Calculated properties

* a-InGaZnO4 model prepared by cooling at 3 K/ps, O atom (bonded to 1 In and 3 Zn; 2.63 Å from the defect) at interstitial H (charge -1; as H on metal; nearest metals Zn at 1.6 Å, In at 1.8 Å, In at 3.4 Å, In at 3.4 Å and Zn at 3.4 Å): HSE06 on r2SCAN geometries (remark: such values missed their lab check; a learned potential made the glass; usually not the lowest form at this charge; includes a lasting rearrangement of the glass) quadrupole coupling C_Q of ¹⁷O 1.49 MHz
* a regular Hf-O bond near the interface of amorphous HfO2 on amorphous In2O3, 2.0 Å into the amorphous HfO2 from interface 1, total charge 0, reaction: Hf-O + H2 → Hf-H + H-O: HSE06 hybrid DFT (remark: one path at one site in one model; an end point may not be fully relaxed; more than one step, with one saddle converged; the path dips below its end; the products have a lower arrangement; not checked against measurements) reverse barrier 0.46 eV